Simulation summary

Within r2SCAN, monoclinic AlHSiO₄ (space group P2/m, no. 10) is found to have a volume of 7.2 Å³/atom.
Within r2SCAN, a monoclinic Ti₃NiSi₃(201̄) slab (space group C2/m, no. 12) (NM calculation) is found to have a work function of 3.68 eV.
Cu2BeZrTe4 (space group P-42m) was studied in HSE06, where its calculated band gap equals 1.91 eV.
tetragonal MgZr₂TaCN₃ (space group P4/mmm, no. 123) was studied in a learned potential, on a structure that the potential relaxed and DFT didn't, where its volume by a learned potential, on a structure that it relaxed and DFT didn't equals 11.29 Å³ per atom, its formation energy by a learned potential, on a structure that it relaxed and DFT didn't equals -1.394 eV per atom and its energy above rivals by a learned potential, on a structure that it relaxed and DFT didn't equals 59 meV per atom.